{"formula": "Hf2CSi", "sg": "P63/mmc, no. 194", "case": "(11-20) facet, film 8.1 angstroms in thickness", "xc": "DFT (LDA)", "remark": "doubtful", "electronic DOS in a window of about ±0.2 eV centered on the Fermi energy [states/eV per atom]": 0.588}
{"formula": "TaRuO4", "sg": "I41md, no. 109", "case": "(110) facet, film 9.6 angstroms in thickness", "xc": "DFT-r2SCAN", "largest local spin magnetic moment μ_spin [μB]": 0.776}